[LDA] Nb3S3TeSe2, sheet (remark: doubtful): WF = 5.5 eV
[GGA-PBE] Ga2AlAs3 (Imm2), (010) surface, 12.2 Å film: E_vac − E_VBM = 5.1 eV
[GGA-PBEsol] InBiGaAlSb4 (I-4), (100) surface, 12.8 Å film: mean distance to the closest neighbouring atom = 2.697 Å, film thickness t from the outermost nuclear positions = 12.08 Å, shortest interatomic distance = 2.603 Å
[GGA-PBEsol] HZO (HfZrO4) (Pmmn), (100) facet, 5.4 Å film: E_surf = 1.8 J m⁻²